Within rev-vdW-DF2 on r²SCAN+rVV10 geometries, one triplet O2 molecule in amorphous Si₄₀O₇₀ (SiOₓ, x = 1.75) (at one cell's lowest site, centred 2.97 Å from the nearest atom of the undisturbed glass, closest contact O to O 3.02 Å) (remark: not checked against measurements; the glass is a bond-switching model; the search can miss sites where the gas takes an electron or reacts) is found to have a solution energy (from the free gas, negative if bound) of -0.24 eV.

Re_Al in AlRh (Pm3̄m) (rich limits set by the pure elements or spontaneous vacancies, ignoring other compounds) was studied in PBEsol on r²SCAN geometries (remark: not checked against measurements), where its solution energy (Rh-rich, Re from bulk Re) equals 2.21 eV and its solution energy (Al-rich, Re from bulk Re) equals 4.14 eV.

Within PBE0-D3(BJ) on r²SCAN+rVV10 geometries, one H2 molecule in Y₂O₃ in the amorphous state (at one cell's lowest site, centred 2.44 Å from the nearest atom of the undisturbed glass, closest contact H to O 2.10 Å) (remark: not checked against measurements; a learned potential made the glass; for the intact gas, which may also react with the glass) is found to have a solution energy (from the free gas, negative if bound) of -0.12 eV.

Zn_C in AlCV₂ (P6₃/mmc) was studied in RPBE on r²SCAN geometries (remark: not checked against measurements), where its solution energy (against bulk Zn and diamond) equals 5.72 eV.

a single W interstitial in a-C:H with 36% H content (charge +2, Fermi level at mid-gap, mean over cells' lowest sites) was studied in DFT (r2SCAN) (remark: not checked against measurements; the glass is a bond-switching model; an electronic state is unsure; the glass settled further in some cells), where its solution energy (against bulk W) equals 6.44 eV and its solution energy (against a free W atom) equals -1.48 eV.

Bromine trapped by the cobalt vacancy in AlCo (Pm3̄m) (Br next to 8 Al and 6 Co, including the vacancy's formation, Br taken from Br2 gas, removed Co referred to the pure element) was studied in PBEsol on rescaled r²SCAN geometries (remark: not checked against measurements; run without spin, though r2SCAN would give the crystal moments), where its solution energy (without zero-point energy) equals 5.18 eV and its solution energy (with zero-point energy from r2SCAN) equals 5.20 eV.

Sb_Ti in Si₂Ti (Fddd) was studied in optB86b-vdW on r²SCAN geometries (remark: not checked against measurements), where its solution energy (against bulk Sb and bulk Ti) equals 5.19 eV.

Carbon trapped by the iridium vacancy in IrO₂ (P4₂/mnm) (C next to 3 O, including the vacancy's formation, C taken from CH4 with release of H2, removed Ir referred to the pure element) was studied in PBEsol on rescaled r²SCAN geometries (remark: not checked against measurements), where its solution energy (without zero-point energy) equals 3.70 eV and its solution energy (with zero-point energy from r2SCAN) equals 3.23 eV.

Phosphorus trapped by the tantalum vacancy in NTa₂ (P3̄1m) (P next to 5 Ta and 1 N, host N displaced off the lattice sites, including the vacancy's formation, P taken from PH3 with release of H2, removed Ta referred to the pure element) was studied in RPBE on rescaled r²SCAN geometries (remark: not checked against measurements), where its solution energy (without zero-point energy) equals 2.41 eV and its solution energy (with zero-point energy from r2SCAN) equals 2.25 eV.

Interstitial Cu in Pd2Si (P-62m) was studied in PBEsol on r²SCAN geometries (remark: not checked against measurements), where its solution energy (against bulk Cu) equals 0.45 eV.

Mg on Si's site in Ti3SiC2 (P63/mmc) was studied in RPBE on r²SCAN geometries (remark: not checked against measurements), where its solution energy (against bulk Mg and bulk Si) equals 1.37 eV.

Helium trapped by the aluminum vacancy in AlCTi₂ (P6₃/mmc) (He next to 3 Ti, including the vacancy's formation, He taken from He gas, removed Al referred to the pure element) was studied in r²SCAN+rVV10 on rescaled r²SCAN geometries (remark: not checked against measurements), where its solution energy (without zero-point energy) equals 3.78 eV and its solution energy (with zero-point energy from r2SCAN) equals 3.83 eV.

Within r²SCAN+rVV10 on r²SCAN geometries, an excess Ge atom dissolved in methylated organosilicate (SiCOH), one –CH3 per Si (charge 0, mean over cells' lowest sites) (remark: not checked against measurements; the glass is a bond-switching model) is found to have a solution energy (against bulk Ge) of 1.89 eV and a solution energy (against a free Ge atom) of -2.16 eV.

Au_Nb in NNb (P6̄m2) (rich limits set by the pure elements or spontaneous vacancies, ignoring other compounds) was studied in optB86b-vdW on r²SCAN geometries (remark: not checked against measurements), where its solution energy (Nb-rich, Au from bulk Au) equals 5.40 eV and its solution energy (N-rich, Au from bulk Au) equals 2.73 eV.

Nitrogen trapped by the titanium vacancy in B₂Ti (P6/mmm) (N next to 2 B, including the vacancy's formation, N taken from N2 gas, removed Ti referred to the pure element) was studied in DFT (r2SCAN) (remark: not checked against measurements), where its solution energy (without zero-point energy) equals 7.99 eV and its solution energy (with zero-point energy) equals 8.00 eV.

Nitrogen trapped by the silicon vacancy in CoSi (P2₁3) (N next to 3 Co, including the vacancy's formation, N taken from N2 gas, removed Si referred to the pure element) was studied in r²SCAN+rVV10 on rescaled r²SCAN geometries (remark: not checked against measurements), where its solution energy (without zero-point energy) equals 3.92 eV and its solution energy (with zero-point energy from r2SCAN) equals 3.92 eV.

Nb on Hf's site in HfC (Fm-3m) (rich limits set by the pure elements or spontaneous vacancies, ignoring other compounds) was studied in RPBE on r²SCAN geometries (remark: not checked against measurements), where its solution energy (Hf-rich, Nb from bulk Nb) equals -0.28 eV and its solution energy (C-rich, Nb from bulk Nb) equals -1.40 eV.

Sᵢ in Si₂Zr (Cmcm) (most stable site, S taken from S2 gas) was studied in PBEsol on rescaled r²SCAN geometries (remark: not checked against measurements), where its solution energy (without zero-point energy) equals 2.29 eV and its solution energy (with zero-point energy from r2SCAN) equals 2.31 eV.

Within PBEsol on r²SCAN geometries, an excess Ni atom in non-crystalline ZrSiO₄ (charge 0, mean over cells' lowest sites) (remark: not checked against measurements; a learned potential made the glass) is found to have a solution energy (against bulk Ni) of 1.61 eV and a solution energy (against a free Ni atom) of -3.85 eV.

Re_Zr in Zr (P6₃/mmc) was studied in optB86b-vdW on r²SCAN geometries (remark: not checked against measurements), where its solution energy (against bulk Re) equals 0.79 eV.

Within PBEsol on r²SCAN geometries, an excess Mg atom in non-crystalline SnO₂ (charge +2, Fermi level at mid-gap, mean over cells' lowest sites) (remark: not checked against measurements; a learned potential made the glass) is found to have a solution energy (against bulk Mg) of -6.30 eV and a solution energy (against a free Mg atom) of -8.01 eV.

Boron trapped by the aluminum vacancy in AlMo₃ (Pm3̄n) (B next to 12 Mo, including the vacancy's formation, B taken from α-rhombohedral B, removed Al referred to the pure element) was studied in r²SCAN+rVV10 on rescaled r²SCAN geometries (remark: not checked against measurements), where its solution energy (without zero-point energy) equals 1.82 eV.

Within DFT (r2SCAN), an extra Ti atom in amorphous LaAlO3 (charge 0, mean over cells' lowest sites) (remark: not checked against measurements; a learned potential made the glass; charge or spin leaves the guest in some cells) is found to have a solution energy (against bulk Ti) of 1.85 eV and a solution energy (against a free Ti atom) of -2.79 eV.

an excess Be atom in non-crystalline Ru₃₇Ta₃₇N₂₆ (relaxed from the largest voids, mean over sites) was studied in RPBE on r²SCAN geometries (remark: not checked against measurements; a learned potential made the glass), where its solution energy (against bulk Be) equals -0.25 eV.